Formula & Symmetry & System & Theory & Result \\
\hline
As2Se3 & C2/m & P on Se's site, on the 4i site with 3 As neighbours at a mean 2.64 Å & DD-RSH-CAM & distance between P and its nearest neighbor Se in the +1 charge state 2.31 Å; off-center distance of the P dopant, charge state +1 0.81 Å; distance between P and its nearest neighbor As in the -1 charge state 2.37 Å; off-center distance of the P dopant, charge state -1 0.24 Å \\
2H-WSe2 & P63/mmc & interstitial P & r2SCAN+rVV10 & distance between P and its nearest neighbor Se in the +1 charge state 2.09 Å; distance between P and its nearest neighbor Se in the 0 charge state 2.08 Å; distance between P and its nearest neighbor Se in the -1 charge state 2.06 Å \\
cristobalite-like GeSe2 & I-42d, No. 122 & P interstitial (P_{i}) & r2SCAN+rVV10 & distance between P and its nearest neighbor Se in the +1 charge state 2.20 Å; distance between P and its nearest neighbor Se in the 0 charge state 2.15 Å; distance between P and its nearest neighbor Se in the -1 charge state 2.21 Å \\